Calculated properties

At the LAK on r2SCAN geometries level, a Ga atom (bonded to 4 O; 3.08 Å from the defect) at interstitial H (charge +1; as a hydroxyl; nearest metals In at 2.6 Å, In at 2.7 Å, Ga at 2.9 Å, In at 3.0 Å and Ga at 3.1 Å) in amorphous In-Ga-Zn oxide (In:Ga:Zn = 3:1:2) (remark: such values missed their lab check; a learned potential made the glass) shows a C_Q (e²qQ/h) of ⁷¹Ga of -19.8 MHz.
At the HSE06 on r2SCAN geometries level, a Ga atom (bonded to 4 O; 2.49 Å from the defect) at interstitial H (charge +1; as a hydroxyl; nearest metals Ga at 2.4 Å, Ga at 2.5 Å, Ga at 2.5 Å, Ga at 2.7 Å and In at 3.2 Å) in amorphous multicomponent oxide with In, Ga and Zn cations in a mole ratio of 1:3:2 (remark: such values missed their lab check; a learned potential made the glass) shows a C_Q (e²qQ/h) of ⁷¹Ga of -18.3 MHz.
According to r2SCAN, a Ga atom (bonded to 5 O; 3.25 Å from the defect) at an O vacancy holding two H (charge +2; as one H on metal and a hydroxyl; the missing O was bonded to 2 In, 1 Ga and 1 Zn; nearest metals Ga at 1.9 Å, Zn at 2.4 Å, In at 2.7 Å, In at 3.0 Å and In at 3.7 Å) in amorphous multicomponent oxide with In, Ga and Zn cations in a mole ratio of 3:2:1 (remark: such values missed their lab check; a learned potential made the glass) has a C_Q (e²qQ/h) of ⁷¹Ga of 4.3 MHz and an electric-field-gradient (EFG) asymmetry η of 0.73.
At the LAK on r2SCAN geometries level, a Ga atom (neighbours O at 1.81, 1.82, 1.86 and 2.00 Å; nearest metal Ga at 3.14 Å; 2.42 Å from the defect) at interstitial H (charge +1; as a hydroxyl; nearest metals Ga at 2.4 Å, Zn at 2.8 Å, In at 2.8 Å, In at 3.4 Å and In at 3.5 Å) in amorphous multicomponent oxide with In, Ga and Zn cations in a mole ratio of 2:3:1 (remark: such values missed their lab check; a learned potential made the glass) shows a C_Q (e²qQ/h) of ⁷¹Ga of 25.4 MHz and an electric-field-gradient (EFG) asymmetry η of 0.14.
According to HSE06 on r2SCAN geometries, a Ga atom (bonded to 4 O at 1.79 to 1.89 Å) in InGaZnO<sub>4</sub> in a low-density amorphous state at 5.53 g/cm³ (defect-free, melt-quenched sample 5) (remark: such values missed their lab check; a learned potential made the glass) has a C_Q (e²qQ/h) of ⁷¹Ga of -18.8 MHz.
According to r2SCAN, a Ga atom (bonded to 4 O at 1.81 to 1.90 Å) (the higher in coupling of 2 such) in amorphous Ga2O3 (defect-free, quenched sample 1) (remark: such values missed their lab check; a learned potential made the glass) has a C_Q (e²qQ/h) of ⁷¹Ga of 22.4 MHz and an electric-field-gradient (EFG) asymmetry η of 0.21.
At the r2SCAN with semicore states level, a Ga atom (bonded to 4 O at 1.80 to 1.85 Å) in amorphous multicomponent oxide with In, Ga and Zn cations in a mole ratio of 1:1:4 (defect-free, melt-quenched sample 1) (remark: such values missed their lab check; a learned potential made the glass) shows a C_Q (e²qQ/h) of ⁷¹Ga of -16.2 MHz.
At the r2SCAN level, a Ga atom (bonded to 4 O at 1.83 to 1.87 Å) (the 2nd highest in coupling of 4 such) in amorphous multicomponent oxide with In, Ga and Zn cations in a mole ratio of 1:4:1 (defect-free, melt-quenched sample 1) (remark: such values missed their lab check; a learned potential made the glass) shows a C_Q (e²qQ/h) of ⁷¹Ga of 8.4 MHz and an electric-field-gradient (EFG) asymmetry η of 0.73.
At the LAK on r2SCAN geometries level, a Ga atom (bonded to 4 O at 1.82 to 1.87 Å) (the higher in coupling of 2 such) in In-Ga-O in the amorphous phase (In:Ga at. ratio 1:5) (defect-free, melt-quenched sample 1) (remark: such values missed their lab check; a learned potential made the glass) shows a C_Q (e²qQ/h) of ⁷¹Ga of 7.2 MHz.
At the r2SCAN level, a Ga atom (neighbours O at 1.84, 1.87, 1.93 and 2.15 Å; H at 1.73 Å; nearest metal Ga at 3.10 Å; 1.73 Å from the defect) at an O vacancy holding one H (charge +1; as H on metal; the missing O was bonded to 2 In and 1 Ga; nearest metals Ga at 1.7 Å, In at 2.2 Å, In at 2.3 Å, Zn at 2.7 Å and Zn at 3.5 Å) in amorphous multicomponent oxide with In, Ga and Zn cations in a mole ratio of 4:2:3 (remark: such values missed their lab check; a learned potential made the glass) shows a C_Q (e²qQ/h) of ⁷¹Ga of -23.1 MHz and an electric-field-gradient (EFG) asymmetry η of 0.80.
At the LAK on r2SCAN geometries level, a Ga atom (with a share of the trapped electrons; neighbours O at 1.87, 1.87 and 1.90 Å; nearest metal Ga at 2.58 Å; 1.6 Å from the defect) at an O vacancy (charge 0; the missing O was bonded to 1 In and 2 Ga; nearest metals Ga at 1.6 Å, Ga at 1.9 Å, In at 2.0 Å, Ga at 3.2 Å and In at 3.2 Å) in amorphous In-Ga oxide (In:Ga = 3:1) (remark: such values missed their lab check; a learned potential made the glass) shows a C_Q (e²qQ/h) of ⁷¹Ga of -14.1 MHz and an electric-field-gradient (EFG) asymmetry η of 0.63.
At the LAK on r2SCAN geometries level, a Ga atom (bonded to 4 O; 2.96 Å from the defect) at an O vacancy holding one H (charge +1; as H on metal; the missing O was bonded to 3 Ga; nearest metals Ga at 1.9 Å, Ga at 2.4 Å, Ga at 2.6 Å, Ga at 3.0 Å and Zn at 3.3 Å) in Ga-Zn-O in the amorphous phase (Ga:Zn at. ratio 2:1) (remark: such values missed their lab check; a learned potential made the glass; includes a lasting rearrangement of the glass) shows a C_Q (e²qQ/h) of ⁷¹Ga of 19.8 MHz.